First-principles data

1. clean Pt(111), surface Pt atom (bonded to 9 Pt, and to Zn of the adsorbate; level with the adsorbate-free surface's top heavy atom; one of 3 alike) beside the adsorbed product of the step ZnEt* → Zn* + Et* (earlier: ZnEt2 dissociates at its bond to Et), surface coverage 0.94 nm⁻²: r2SCAN+rVV10 (remark: the program warned about the relaxation's electronic state; the product may have lower forms) minimum bond distance r_min(Pt–Pt) 2.74 Å, length of the longest platinum–platinum bond 2.89 Å, Pt–Zn(ads) bond length 2.49 Å